Simulation summary

compound	case	functional	remark	result
Mo on Ti's site in amorphous Ti38B25N37	mean over sites	PBEsol on r2SCAN geometries	not checked against measurements; a learned potential made the glass; the electronic state varies in some hops; sites were chosen for an easy hop of the host's atom	activation barrier for a jump into an adjacent vacant Ti site 1.95 eV; activation energy of the vacancy hop relative to that of Ti itself (difference in barriers minus vacancy binding) 0.89 eV
iridium in place of an titanium atom in amorphous TiSi	mean over sites	RPBE on r2SCAN geometries	not checked against measurements; a learned potential made the glass; sites were chosen for an easy hop of the host's atom	activation barrier for a jump into an adjacent vacant Ti site 0.72 eV
aluminum in place of an titanium atom in amorphous Ti47N33O20	mean over sites	RPBE on r2SCAN geometries	not checked against measurements; a learned potential made the glass; sites were chosen for an easy hop of the host's atom	activation barrier for a jump into an adjacent vacant Ti site 0.42 eV